Simulation summary

gas-phase reaction MoO2HBr → MoO2 + HBr
functional: PBE0-D3(BJ)
remark: not checked against measurements; the saddle lies below the separated products; the products need a change of spin
Δ‡H at 298 K (one step): 255.8 kJ mol⁻¹
ΔS^‡ for one step at 298 K, 1 bar: 19 J/(mol K)

H + SiH$_{2}$I$_{2}$ → HI + SiH$_{2}$I (abstraction, gas phase)
functional: PBE0-D3(BJ)//ωB97X-D3(BJ)
remark: the same calculation in ωB97M-V missed its lab check on activation energies; the saddle lies below the separated products
298 K activation enthalpy for the doublet channel measured from the separated-reactant asymptote: 4.0 kJ mol⁻¹

the gas-phase reaction HfCp2Cl2 + B(OH)(OSiH3)2 → Hf(OB(OSiH3)2)Cp2Cl + HCl, second reactant: a molecular model of boron's hydroxyl; surface modeled: silica
functional: PBE0-D3(BJ)//ωB97X-D3(BJ)
remark: not checked against measurements; the saddle lies below the separated products
activation enthalpy ΔH‡ at 298 K for the singlet pathway from isolated reactants: 19.6 kJ mol⁻¹

gas-phase reaction TeH(OtBu) → Te + tBuOH
functional: PBE0-D3(BJ)
remark: not checked against measurements; the products need a change of spin
Δ‡H at 298 K (one step): 153.8 kJ mol⁻¹
ΔS^‡ for one step at 298 K, 1 bar: -4 J/(mol K)

gas-phase oxidative addition Ru(cymene) + NH3 → RuH(cymene)(NH2), cymene: p-cymene
functional: r²SCAN-D4//ωB97X-D3(BJ) (ωB97X-V for some structures)
remark: the same calculation in ωB97M-V missed its lab check on activation energies
activation enthalpy ΔH‡ at 298 K for the singlet pathway from isolated reactants: -11.1 kJ mol⁻¹

gas-phase reaction Al(C2H5)2(EtCp) → Al(C2H5)2(CH3) + cyclo[C(CH2)CHCHCHCH]
functional: r²SCAN-D4//PBE0-D3(BJ)
remark: the same calculation in ωB97M-V missed its lab check on main-group barriers; a bond opens before this saddle, over an unknown barrier
one-step enthalpy of activation, 298 K: 169.3 kJ mol⁻¹

gas-phase reaction Te(NHMe)2 → TeH(NHMe) + HN=CH2
functional: CCSD(T)//PBE0-D3(BJ)
remark: not checked against measurements
Δ‡H at 298 K (one step): 193.4 kJ mol⁻¹

gas-phase reaction SiH3(NEt2) → SiH2 + HNEt2
functional: r²SCAN-D4//PBE0-D3(BJ)
remark: not checked against measurements; the saddle lies below the separated products
Δ‡H at 298 K (one step): 251.9 kJ mol⁻¹